DFT results

HSE06 on r2SCAN+rVV10 geometries gives wurtzite GaN with Be on 8.33% of the cation sites and Sn on 8.33% of the cation sites (stress-free, one quasi-random Ga40Be4Sn4N48 cell) (remark: this method missed its lab check) a theoretical band gap (counting any defect levels) of 2.6 eV.
r2SCAN ΔSCF gives a random atom in amorphous mixed oxide of indium, gallium and zinc in the atomic proportions 2:3:1 (defect-free) (remark: not checked against measurements; a learned potential made the glass) a core-level O 1s binding-energy shift (relative to its element's mean in the defect-free film, mean over the 4 sites where it's bonded to 3 Ga) of 0.66 eV, a core-level O 1s binding-energy shift (relative to its element's mean in the defect-free film, mean over the 9 sites where it's bonded to 2 In and 1 Ga) of -0.26 eV, a core-level O 1s binding-energy shift (relative to its element's mean in the defect-free film, mean over the 3 sites where it's bonded to 2 In and 2 Ga) of 0.51 eV, a core-level O 1s binding-energy shift (relative to its element's mean in the defect-free film, mean over the 6 sites where it's bonded to 2 In, 1 Ga and 1 Zn) of -0.36 eV, a core-level O 1s binding-energy shift (relative to its element's mean in the defect-free film, mean over the 13 sites where it's bonded to 1 In and 2 Ga) of 0.01 eV and a core-level O 1s binding-energy shift (relative to its element's mean in the defect-free film, mean over the 4 sites where it's bonded to 1 In, 2 Ga and 1 Zn) of 0.32 eV.
transition-state theory on HSE06-D3(BJ)//r2SCAN+rVV10 predicts that the reaction O-H* + Si2Cl6 → O-Si(SiCl3)Cl2* + HCl (first ligand exchange; SiCl3 = trichlorosilyl) on hydroxylated anatase TiO2(001) with 4.7 terminal OH/nm² (1.28 nm² cell) (remark: r2SCAN+rVV10 missed its lab check on barriers; other bonds change too; the saddle may be that of another motion) has a log10 of the rate constant of crossing the barrier in s⁻¹ (from an intermediate, 300 °C) of 8.1 and a log10 of the rate constant of crossing the barrier in s⁻¹ (from an intermediate, 400 °C) of 8.9.
PBEsol on rescaled r2SCAN geometries predicts that cleavage along a (0001) plane doped with W at Ru sites in hexagonal Ru (P6_3/mmc, no. 194) (3.95 W per nm² or 1 per 4 primitive cells of the plane, neutral cell, cut between atomic planes 2.13 Å apart) (remark: not checked against measurements) has a change in the rigid work of separation per W atom (from the pure crystal's) of 0.16 eV, a peak traction (in rigid separation, estimated at r2SCAN's peak opening) of 42.9 GPa and a relative change in the peak traction (from the pure crystal's, estimated at r2SCAN's peak opening) of 1.9 %.
HSE06 (relaxed in HSE06) gives H_i in a-In-Mg-O (In:Mg = 5:1) (mean over sites) (remark: a learned potential made the glass; not checked against measurements) a lowest single-hop barrier (charge +1, the proton moves to another O) of 0.62 eV.
HSE06 predicts that the F_i–Mn_Ga complex in wurtzite GaN (P6_3mc, no. 186) (charge -1, spin 2, about Cs symmetry, nucleus: F with 1 Mn at 1.82 Å and 2 Ga at 2.04 Å, part of the defect, 1.82 Å from the atom with the most spin) (remark: in a test radical the isotropic part was over 25% off the all-electron value) has a principal ¹⁹F hyperfine value (smallest in size) of 14.5 MHz, a principal ¹⁹F hyperfine value (middle in size) of 15.0 MHz, a principal ¹⁹F hyperfine value (largest in size) of -17.7 MHz and a core-polarization part of the isotropic ¹⁹F hyperfine coupling of 4.38 MHz.
r2SCAN gives KTaO3 (Pm-3m) (cubic perovskite structure, in tension along [110], other stresses relaxed) (remark: run without spin, though a magnetic state lies lower at the highest stress; past the first instability in r2SCAN) a lowest phonon frequency (over a small supercell's wavevectors without the translations, negative if imaginary, at 32.5% tensile strain) of -19.52 THz.
rev-vdW-DF2 gives PH3 adsorbed on Rh(100) (remark: this method missed its lab check on binding energies) a harmonic free energy of adsorption at 10 Pa (200 °C) of -0.62 eV, a harmonic free energy of adsorption at 10 Pa (300 °C) of -0.40 eV and a harmonic free energy of adsorption at 10 Pa (400 °C) of -0.19 eV.